crystal & symmetry & system & method & remark & result \\
\hline
a-Si3N4 with 4.3 NH2/nm² and 4.3 NH/nm² & - & etch step (*N)3Si(NH2) + HF(g) + NH3(g) → (*N)2SiF(NH2) + *NH + NH3(g) (HF breaking the Si-N back bond, with NH3 as the proton's relay), at the Si that starts bonded to N at 1.73, N at 1.73, N at 1.79 and N at 1.79 Å, whose 1.79 Å bond breaks, 1.16 nm² cell & RPBE//r2SCAN+rVV10 & not checked against measurements; a better way to the gas may need less; its edge-sharing tetrahedra may be unusually reactive; one patch of a glass that a learned potential made; one site of one small amorphous model; other bonds change too; the product has a lower form; the surface is metastable, as it has a lower form & desorption energy of the gaseous product -0.06 eV \\
product adduct in the gas-phase ligand-exchange reaction of Rh(CH2CHCH2)3 with GeH4 to give RhH(CH2CHCH2)2 and GeH3CH2CHCH2 & - & singlet & PBE0-D3(BJ)//ωB97X-D3(BJ) & not checked against measurements & enthalpy at 298 K relative to the separated reactants -12.0 kJ/mol \\
tungsten disulfide & P63/mmc & 2H polytype, in tension along [2-1-10], other stresses relaxed & r2SCAN+rVV10 & - & strain energy (at 1% tensile strain) 1.3 meV/atom; strain energy (at 2.5% tensile strain) 7.9 meV/atom; strain energy (at 5% tensile strain) 29.6 meV/atom; strain energy (at 7.5% tensile strain) 62.2 meV/atom; strain energy (at 10% tensile strain) 103.1 meV/atom; strain energy (at 12.5% tensile strain) 150.1 meV/atom \\
hydroxylated m-ZrO2(-111) at a bridging OH coverage of 4.5 nm⁻² & - & Ta atom (in C12H29N3Ta; bonded to 3 N, and to 2 O of the surface) of the adsorbed product of the step O-H* + Ta(NtBu)(NEt2)3 → O-Ta(NtBu)(NEt2)2* + HNEt2, coverage 0.75 per nm² & HSE06 ΔSCF on r2SCAN+rVV10 geometries & not checked against measurements; the product may have lower forms; less sure for a transition metal in a compound & core-level Ta 4f7/2 binding-energy shift (relative to Ta bonded to 4 N in gaseous Ta(NtBu)(NEt2)3) 0.56 eV \\
MgZn7Se8 & F-43m & Pb replacing Zn, an ordered alloy, on the 4b site with 4 Se neighbours at a mean 2.47 Å & r2SCAN with HSE06 band edges & spin-orbit coupling matters here, and is left out; the host's gap may be too narrow & transition level above valence band (+2/+1) 0.35 eV; transition level below conduction band (+2/+1) 2.14 eV; transition level above valence band (+1/0) 0.98 eV; transition level below conduction band (+1/0) 1.51 eV \\
amorphous In-Ga-O with In:Ga = 2:1 & - & O atom (bonded to 2 In and 2 Ga; to 1 In and 2 Ga without the defect; 2.59 Å from the defect) at an O vacancy holding one H (charge -1; as H on metal; the missing O was bonded to 2 In and 1 Ga; nearest metals Ga at 1.5 Å, In at 2.0 Å, In at 2.6 Å, In at 3.2 Å and Ga at 3.2 Å) & LAK on r2SCAN geometries & such values missed their lab check; a learned potential made the glass; it may ionize in a larger cell; metals trap two of the electrons, and in HSE06 such forms are almost never as stable as charge +1 & quadrupole coupling C_Q of ¹⁷O -2.19 MHz \\
reaction Co(Me-amd)2* → Co(CH3NC(CH3)NCH2)(Me-amd)* + H* on Co/Si-terminated CoSi(100) precovered with 14.1 Si per nm² & - & 1.56 nm² cell, Me-amd: N,N'-dimethylacetamidinate & harmonic transition-state theory on optB88-vdW//rev-vdW-DF2 & the same calculation in rev-vdW-DF2 missed its lab check on clean surfaces' barriers; the surface itself rearranges; may be too fast, as any rise to the separated fragments isn't counted & log10 of the forward rate constant in s⁻¹ (200 °C) -0.3; log10 of the forward rate constant in s⁻¹ (300 °C) 2.0; log10 of the forward rate constant in s⁻¹ (400 °C) 3.6; log10 of the reaction probability per collision from the gas (300 °C) 0.0 \\
amorphous In-Ga-Zn oxide (In:Ga:Zn = 1:1:4) & - & Zn atom (with a share of the trapped electrons; neighbours O at 2.00, 2.01 and 2.03 Å; nearest metal Zn at 2.61 Å; 1.9 Å from the defect) at an O vacancy (charge 0; the missing O was bonded to 4 Zn; nearest metals Zn at 1.6 Å, Zn at 1.9 Å, Zn at 1.9 Å, Zn at 3.0 Å and In at 3.6 Å) & HSE06 on r2SCAN geometries & such values missed their lab check; a learned potential made the glass & quadrupole coupling C_Q of ⁶⁷Zn 17.2 MHz; field-gradient asymmetry η 0.38 \\
amorphous-phase Ga2O3 & - & O atom (bonded to 3 Ga; 2.29 Å from the defect) at interstitial H (charge -1; as H on metal; nearest metals Ga at 1.6 Å, Ga at 2.8 Å, Ga at 2.9 Å, Ga at 3.0 Å and Ga at 3.2 Å) & r2SCAN & such values missed their lab check; a learned potential made the glass; usually not the lowest form at this charge & quadrupole coupling C_Q of ¹⁷O 5.55 MHz; field-gradient asymmetry η 0.87 \\
Si(001)-(2×1):H surface with SB steps of the rebonded type, bare only at the reaction site & - & reaction CH3* + H* → CH4(g) (recombinative desorption) at two neighbouring rebonded atoms at a step's foot (Si-CH3 and Ge-H), 4.73 nm² cell & r2SCAN+rVV10 & not checked against measurements; a state with two lone dangling bonds may have a lower, spin-polarized form & reaction energy (to the separated products) 1.78 eV; reaction energy (to the adsorbed products, before desorption) 1.64 eV; desorption energy of the gaseous product 0.14 eV \\
HfO2 on Si(001) & - & O atom (bonded to 3 Hf at 2.03 to 2.27 Å; 4.6 Å from the defect's centre; 3.3 Å into the amorphous HfO2 from the interface) at an O vacancy with added H (charge +1; 1.7 Å into the amorphous HfO2 from the interface) in a stack & HSE06 & one small model of the interface; atoms move off their sites; the passivant doesn't stay bonded at the defect & intrinsic-atomic-orbital (IAO) charge of O (ground state) -0.80 e \\
hexagonal lanthanum oxide & - & Mn replacing La, charge +1, spin 3/2, about Cs symmetry, nucleus: Mn with 4 O at 1.76 to 1.83 Å, part of the defect and with the most spin & HSE06 & this charge is never the stable one & net spin on the atom (in its Voronoi cell) 2.811 electrons; net s spin on the atom (in its PAW sphere) 0.015 electrons; net p spin on the atom (in its PAW sphere) 0.021 electrons; net d spin on the atom (in its PAW sphere) 2.751 electrons \\
Al(dmap)Cl adsorbed on Al-terminated Ni2Al3(10-11) & - & dmap: 1-dimethylamino-2-propoxide & optB88-vdW//rev-vdW-DF2 & the same calculation in rev-vdW-DF2 missed its lab check & formation energy (against Al(s), CH4(g), H2O(g), NH3(g), HCl(g) and H2(g)) -0.32 eV \\
the gas-phase oxidative addition Ir(C2H4)(acac) + HI → IrH(C2H4)(acac)I & - & acac: acetylacetonate & ωB97X-D3(BJ) & - & Hirshfeld charge on the Ir in the product 0.25 e \\
aqueous-phase rupture of the Si–O linkage by the HF/H3O⁺ pair in aluminum silicate modeled as the cluster SiF3-OAl(OH)2(H2O) & - & 3 further explicit waters, etchant at 1 mol/L, its parts already together, associative path & r2SCAN-D4/SMD//B3LYP-D4 & this method missed its lab check; the change with temperature is unreliable; the metal has fewer neighbors than in many solids, so may react far more easily than its film; the metal may hold too few waters; forms with a further bridge, which can be much lower, were left out & log10 of the Eyring rate per bond in s⁻¹ (80 °C, 1 mol/L of preassociated etchant) 5.6 \\
CH3CH2OH* dissociation to CH3CH2O* + H* on Cl/Ru(0001) with 5.9 Cl atoms/nm² & - & 1.02 nm² cell & harmonic transition-state theory on rev-vdW-DF2 & this method missed its lab check on clean surfaces' barriers; any barrier to entering the layer is left out & log10 of the reaction probability per collision from the gas (300 °C, if the layer doesn't block it) -2.2 \\